Simulation summary

formula, space group, system, functional, result
Ca2Sn2As3P, "C2, no. 5", (101)-oriented surface, r2SCAN+rVV10, E_vac − E_VBM 4.98 eV
BaSrZrSnO6, "P4/nmm, no. 129", -, r2SCAN+rVV10, K_0 168 GPa